Simulation summary

| Formula | Case | Method | Remark | Result |
|---|---|---|---|---|
| V_O near the a-Al₂O₃/a-SiO₂ interface | d = 5.9 Å from interface 1 into a-SiO₂, local coordination 2 × Si | HSE06 | one site in one model | total spin moment in charge state +1 1 Bohr magnetons; R_min(Si-Si) across the vacancy (charge +1) 4.34 Å; largest atomic Hirshfeld spin population, on Si, charge state +1 0.67 Bohr magnetons |
| c-indium sesquioxide | defect pair of substitutional Si on the In site and substitutional N on the O site, charge +3, spin 1/2, on the In site with 6 O at a mean 2.19 Å, about C1 symmetry, nucleus: In with 5 O at 2.09 to 2.31 Å, 3.56 Å from the atom with the most spin | r2SCAN on HSE06 geometries | the sign means little, as η is near 1 | e²Qq/h of ¹¹⁵In 206 MHz |
| amorphous InGaZnO4 of low density (5.53 g/cm³) | In atom (neighbours O at 2.06, 2.19, 2.24 and 2.32 Å; H at 1.73 Å; nearest metal Zn at 2.94 Å; 1.73 Å from the defect) at an O vacancy holding one H (charge +1; as H on metal; the missing O was bonded to 3 Ga and 1 Zn; nearest metals Ga at 2.1 Å, Zn at 2.2 Å, Ga at 2.4 Å, Ga at 2.5 Å and Ga at 3.1 Å) | HSE06 on r2SCAN geometries | such values missed their lab check, which had only other elements; a learned potential made the glass; the structure isn't a minimum in HSE06 | ¹¹⁵In quadrupolar coupling constant C_Q -329 MHz; EFG asymmetry parameter η 0.61 |
| aqueous [CrOF4(OH)]⁻ | octahedral, singlet | B3LYP-D4/C-PCM with 12 explicit outer waters | a relaxation didn't converge; a species often fell apart among outer waters | mean Cr–F bond distance 1.869 Å; mean Cr=O distance 1.535 Å; average Cr–OH bond length 1.749 Å; number of hydrogen bonds donated to outer-sphere water molecules 0.00; H-bond count with outer waters (solute as acceptor) 6 |
| TiN(001)/m-HfO₂(010)/TiN(001) stack with 3.7 extra O atoms per nm² | added F atom (bonded to 5 Ti at 2.25 to 2.35 Å; in the electrode's outer plane) at F on N's site (in the electrode's outer plane) in a stack | PBEsol ΔSCF on r2SCAN geometries | atoms' shifts narrowly missed their lab check; one small model of the interface; the oxide's binding energies are probably too high | F 1s BE (vs. E_F, calibrated to one measured line) 685.72 eV |
| Q³ α-cristobalite SiO₂(101) surface (4.9 SiOH nm⁻²) | band of the torsion of OH bonded to Si (one mode per cell) at the reacting site before the step O-MoCl4* + H2O → O-MoCl3(OH)* + HCl (earlier: MoCl5 binds at O-H and loses Cl as HCl), 1.6 nm² supercell | r2SCAN+rVV10 | not checked against measurements | infrared intensity I_⊥ (per cell, field perpendicular to the surface plane) 2.1 km/mol |
| atomic C on the Si-terminated CoSi2(111) surface | 2.0 C atoms/nm², most stable site | rev-vdW-DF2 | - | largest host-lattice atomic displacement u_max 0.53 Å; host-lattice strain energy 1.30 eV |
| clean monoclinic ZrO₂(1̄11) slab | Cl atom (bonded to 2 Zr of the surface; one of 2 alike) of the adsorbed product of the step HfCl3* → HfCl2* + Cl* (earlier: HfCl4 dissociates at its bond to Cl), adsorbate coverage of 0.75 per nm² | r2SCAN ΔSCF on r2SCAN+rVV10 geometries | its lab check passed, but had no case like this; the product may have lower forms | Cl 2p3/2 BE (vs. E_vac of the adsorbate-free surface, one-point calibration to experiment) 203.17 eV |